First-principles data

hydroxylated α-cristobalite SiO2(101) (single silanols, 4.9 OH/nm²), band of the Si-O stretch of OH bonded to Si (mixed with the symmetric N-C stretch of CH3 bonded to N; one mode per cell) at the reacting site after the step O-H* + HfCp(NMe2)3 → O-Hf(NMe2)3* + CpH, simulation cell of 1.6 nm²
functional: DFT-PBEsol
remark: not checked against measurements; the product may have lower forms; rough, from few k-points
in-plane IR intensity per cell (x + y): 32 km/mol

diamond cubic Si, Ge–Fe defect pair (Ge_Si–Fe_i), net magnetization 3 μB (q = +1), 2 μB (q = 0)
functional: DD-r²SCAN
remark: the pair isn't bound at some charges
(1+/0) thermodynamic transition level above the valence band edge: 0.54 eV
donor ionization energy (1+/0): 0.61 eV

HfSSe-on-HfS2 bilayer, AbC CbA stacked, with the HfSSe layer ordered Se-Hf-S upward, stacking listed bottom to top, anions in uppercase, layers strained to a common in-plane lattice constant
functional: optB86b-vdW
remark: not checked against measurements
electrostatic potential step Δφ across the slab (vacuum above minus below): 38.2 mV

alpha-Al2O3 (R-3c), Ir dopant on an Al site (Ir_Al), charge -2, spin 1, about C3 symmetry, nucleus: O with 4 Al at 1.80 to 2.08 Å, 4.25 Å from the atom with the most spin, mean of 3 alike
functional: r²SCAN on HSE06 geometries
remark: this charge is never the stable one
¹⁷O quadrupolar coupling constant C_Q: -2.15 MHz
net unpaired spin inside the atomic Voronoi polyhedron: 0.003 electrons

Ru(CH3CH(CH2)CH3)Cl(CO)3 surface species on the Al/Ru-terminated (110) facet of RuAl
functional: optB88-vdW//rev-vdW-DF2
remark: the same calculation in rev-vdW-DF2 missed its lab check; a ligand is bound by another atom than usual
formation energy relative to Ru(s), CH4(g), H2O(g), HCl(g) and H2(g): 3.78 eV

ferroelectric orthorhombic HfO2, W dopant on a Hf site (W_Hf), net magnetization 2 μB (q = -2), 1 μB (q = -3)
functional: r²SCAN + one-dimensional multiphonon theory with HSE06 coupling
remark: one charge is never the lowest (negative U); depends on where the coupling is taken; such values missed their lab check badly, and real capture can be far faster
direct multiphonon-emission cross section for conduction-band electron capture at 300 K, q = -2: 1.8e-18 cm²

CHCF/Ir(100) adsorption system
functional: detailed balance with unit sticking on optB88-vdW//rev-vdW-DF2
remark: the same calculation in rev-vdW-DF2 missed its lab check on binding energies
log10(k_des/s⁻¹) at 200 °C: -27.7
log10(k_des/s⁻¹) at 300 °C: -19.8
log10(k_des/s⁻¹) at 400 °C: -14.3

gaseous TiCl(NH2)3, name: triamidochlorotitanium
functional: binary-encounter-Bethe (BEB) theory on G0W0 levels//ωB97X-D3(BJ)
remark: not checked against measurements
maximum total electron-impact ionization cross section: 16.3 Å²
electron energy E_max at peak ionization cross section: 74 eV

the aqueous half-reaction [VOF2(H2O)3] + e⁻ ⇌ [VF2(OH)2(H2O)2]⁻
functional: r²SCAN-D4/SMD//B3LYP-D4 with no outer waters and a literature proton hydration energy
remark: the same calculation in ωB97M-V/SMD missed its lab check; the method's mean absolute error on like measurements is 0.26 V
E°_red (vs. SHE): -0.66 V

the aqueous reaction HF + Se(GeH3)(GeH2OH) → SeH(GeH3) + GeH2F(OH), undissociated molecules at 1 mol/L in pure water, no explicit solvent
functional: LC-ωPBE-D3(BJ)/SMD//B3LYP-D4
remark: checked against only a few measurements; the continuum hydrates HF too weakly
ΔG_rxn at 25 °C: -12.9 kJ/mol

pristine ZrN(100), ordered monolayer of the amine C8H19N (R-NH2 → RNH2*, R = octyl), molecules packed at 4.77 per nm², 1 to a cell
functional: optB88-vdW on rev-vdW-DF2 geometries
remark: not checked against measurements
energy change per molecule on reaction of the gas with the uncoated surface (negative if energy is released): -1.82 eV

PtSi (Pnma), (011) surface, MnP-type structure, axes b < a < c, 15.4 Å slab, relaxed in the 1×1 cell, cut between atomic planes 1.03 Å apart, with Si outermost on both sides, for the outermost Si atom
functional: DFT (r2SCAN)
remark: in r2SCAN the structure is unstable, or nearly so, even before it's strained
outward displacement from the ideal bulk position: -0.09 Å
lateral displacement relative to the bulk-terminated position: 0.23 Å
partial charge from Bader analysis: 0.80 e
shortest Si-Pt interatomic distance: 2.476 Å